formula; case; theory; remark; ¹⁷O quadrupolar coupling constant C_Q [MHz]
amorphous InGaZnO4 (cooled at 270 K/ps); "O atom (bonded to 2 In and 1 Ga; 3.11 Å from the defect) at an O vacancy (charge +2; the missing O was bonded to 2 In and 1 Zn; nearest metals Zn at 2.0 Å, In at 2.0 Å, In at 2.6 Å, Ga at 3.1 Å and Ga at 3.2 Å)"; HSE06 on r2SCAN geometries; "such values missed their lab check; a learned potential made the glass"; 5.19